DFT results

Formula  Space group  Case  Functional  Result  measured
ZrScBr₄F₂  Cmmm  -  r²SCAN+rVV10  density 4.11 g/cm³; energy relative to the most stable decomposition products 12 meV atom⁻¹; cohesion energy 4.77 eV per atom  -
NaAg2SbS3  Cc  -  r²SCAN+rVV10  density 4.83 g/cm³; energy relative to the most stable decomposition products 44 meV atom⁻¹; cohesion energy 3.25 eV per atom  -
alpha-aluminum oxide hydroxide  -  -  DFT (r2SCAN)  density 3.40 g/cm³; energy relative to the most stable decomposition products -22 meV atom⁻¹  density 3.44 g/cm³ (diaspore, 298 K)
Na2AuSb  Cmcm  -  DFT (r2SCAN)  density 5.89 g/cm³; energy relative to the most stable decomposition products -51 meV atom⁻¹; cohesion energy 2.58 eV per atom  -
Cs2HgGeTe4  I-42m  -  r²SCAN+rVV10  density 5.76 g/cm³; cohesion energy 2.71 eV per atom  -
Sr2Ru3PdAs4  C222  -  DFT (r2SCAN)  density 7.25 g/cm³; cohesion energy 4.58 eV per atom; total DOS at the Fermi energy 0.398 per eV per atom  -
ordered NbI₂.₅Cl₀.₅  Pmmn  without spin polarization  r²SCAN+D4  density 5.06 g/cm³; total DOS at the Fermi energy 1.109 per eV per atom  -
BaB2Se4  P4/nbm  -  DFT-PBE  density 4.46 g/cm³; cohesion energy 4.28 eV per atom  -
VIrO₄  Cmcm  -  r²SCAN+U  density 6.88 g/cm³; energy relative to the most stable decomposition products 64 meV atom⁻¹  -
potassium hexafluoronickelate  Fm3̄m  -  DFT-PBE  density 2.91 g/cm³; energy relative to the most stable decomposition products -116 meV atom⁻¹; cohesion energy 3.72 eV per atom  -
copper thiochromite  Pnnm  -  DFT-PBE  density 3.90 g/cm³; energy relative to the most stable decomposition products 161 meV atom⁻¹; cohesion energy 3.91 eV per atom; total DOS at the Fermi energy 0.27 per eV per atom  -
CrNa₂Cl₄  P2₁/c  -  r²SCAN+U  density 2.52 g/cm³; energy relative to the most stable decomposition products 4 meV atom⁻¹  -
BiCsSe₂  R3̄m  -  DFT-PBE  density 5.92 g/cm³; energy relative to the most stable decomposition products -12 meV atom⁻¹; cohesion energy 2.90 eV per atom  -
rock-salt cadmium(II) sulfide  -  -  DFT (r2SCAN)  density 5.90 g/cm³; energy relative to the most stable decomposition products 80 meV atom⁻¹  CdS (wurtzite, zincblende): density 4.82 g/cm³ (300 K)
Ni₂Na₂Rb₃F₁₂  R3m  -  r²SCAN+U  density 3.76 g/cm³  -
CrMnRaO₄  Cc  -  DFT (r2SCAN)  density 5.58 g/cm³; energy relative to the most stable decomposition products 114 meV atom⁻¹; cohesion energy 5.16 eV per atom  -
CrTi3O8  P-4m2  -  r²SCAN+U  density 3.98 g/cm³; total DOS at the Fermi energy 0.035 per eV per atom  -
cesium magnesium phosphate  P2₁/c  -  DFT (r2SCAN)  density 3.50 g/cm³; energy relative to the most stable decomposition products -51 meV atom⁻¹; cohesion energy 5.18 eV per atom  -
ArCr₂CBr₂  P3̄m1  -  r²SCAN+rVV10  density 4.68 g/cm³; energy relative to the most stable decomposition products 96 meV atom⁻¹; cohesion energy 3.45 eV per atom  -
PdRb₂C₂  P3̄m1  -  r²SCAN+rVV10  density 3.87 g/cm³; energy relative to the most stable decomposition products 6 meV atom⁻¹; cohesion energy 4.32 eV per atom  -
Rb3NiF6  C2/m  -  r²SCAN+U  density 4.17 g/cm³; energy relative to the most stable decomposition products -2 meV atom⁻¹  -
CeOsSi  P4/nmm  -  DFT (r2SCAN)  density 9.71 g/cm³; energy relative to the most stable decomposition products -39 meV atom⁻¹; cohesion energy 6.29 eV per atom; total DOS at the Fermi energy 0.94 per eV per atom  -
MnSr₂SbO₆  Fm3̄m  -  DFT (r2SCAN)  density 6.00 g/cm³; energy relative to the most stable decomposition products 16 meV atom⁻¹; cohesion energy 5.11 eV per atom; total DOS at the Fermi energy 0.15 per eV per atom  -
Pb₄HgK₂  I4̄2m  -  r²SCAN+rVV10  density 6.86 g/cm³; energy relative to the most stable decomposition products 149 meV atom⁻¹; cohesion energy 2.23 eV per atom  -